Relaxed structures from a DFT study of the recoil ejection of AlF from the surface of initially bare Al(100), then modified (added F: 3.1 per nm²)

They can include metastable forms, forms that only their symmetry keeps from distorting, and reference structures, such as a clean host or a free molecule. Many lattices were held, and may come from another functional. Learned potentials proposed many of the starting structures, and made any amorphous part.

A slab (80 Al and 4 F atoms), relaxed in r2SCAN with the first 32 atoms held:
84
Lattice="11.281 0 0 0 11.281 0 0 0 25.9" pbc="T T F"
Al 1.41 1.41 2
Al 4.23 1.41 2
Al 7.051 1.41 2
Al 9.871 1.41 2
Al 1.41 4.23 2
Al 4.23 4.23 2
Al 7.051 4.23 2
Al 9.871 4.23 2
Al 1.41 7.051 2
Al 4.23 7.051 2
Al 7.051 7.051 2
Al 9.871 7.051 2
Al 1.41 9.871 2
Al 4.23 9.871 2
Al 7.051 9.871 2
Al 9.871 9.871 2
Al 0 0 3.994
Al 2.82 0 3.994
Al 5.641 0 3.994
Al 8.461 0 3.994
Al 0 2.82 3.994
Al 2.82 2.82 3.994
Al 5.641 2.82 3.994
Al 8.461 2.82 3.994
Al 0 5.641 3.994
Al 2.82 5.641 3.994
Al 5.641 5.641 3.994
Al 8.461 5.641 3.994
Al 0 8.461 3.994
Al 2.82 8.461 3.994
Al 5.641 8.461 3.994
Al 8.461 8.461 3.994
Al 7.051 1.397 6.04
Al 1.41 7.057 6.044
Al 1.41 1.393 6.068
Al 4.215 1.409 6.061
Al 9.886 1.409 6.061
Al 1.41 4.229 6.08
Al 4.235 4.24 6.086
Al 7.051 4.227 6.095
Al 9.866 4.24 6.086
Al 4.239 7.047 6.087
Al 7.05 7.044 6.098
Al 9.862 7.047 6.087
Al 1.41 9.874 6.081
Al 4.235 9.855 6.087
Al 7.051 9.861 6.078
Al 9.866 9.855 6.087
Al 5.625 0.01 8.098
Al 8.477 0.01 8.098
Al 0.017 2.798 8.122
Al 2.803 2.798 8.122
Al 5.618 2.79 8.096
Al 8.483 2.79 8.096
Al 0.014 5.647 8.113
Al 2.806 5.647 8.114
Al 0.012 8.463 8.132
Al 2.807 8.463 8.132
Al 0.014 11.279 8.138
Al 2.806 11.279 8.139
Al 5.659 5.645 8.207
Al 8.442 5.645 8.208
Al 5.653 8.439 8.186
Al 8.447 8.438 8.186
Al 7.051 1.402 10.149
Al 7.05 4.076 10.106
Al 4.166 4.207 10.097
Al 9.935 4.207 10.096
Al 7.05 9.981 10.081
Al 1.41 1.403 10.187
Al 4.219 1.411 10.177
Al 9.882 1.411 10.176
Al 1.41 4.215 10.174
Al 1.409 7.048 10.207
Al 4.252 7.051 10.19
Al 9.849 7.051 10.19
Al 1.41 9.883 10.187
Al 4.227 9.892 10.152
Al 9.874 9.892 10.152
F 5.626 7.081 11.655
F 8.483 7.078 11.659
F 7.051 4.832 11.855
Al 7.053 6.475 12.385
F 7.051 6.648 14.008
